Computed values

crystal; space group; system; method; remark; result
ScGaAl2N4; Pm; shear strain of +3.6% between the [001] and [010] directions; DFT (PBE); -; "average nearest-neighbor distance 1.928 Å; d_min(Ga–first shell) 1.928 Å; maximum first-shell Ga–neighbour separation r_max 1.998 Å"
TiTa8AlC6; P-6m2; -3% uniaxial deformation along [11-20]; DFT (PBE); doubtful: the cells may differ in a second way, such as a distortion that only some of them made, so their differences needn't come from the stated change; "average nearest-neighbor distance 2.271 Å; d_min(Ti–first shell) 2.943 Å"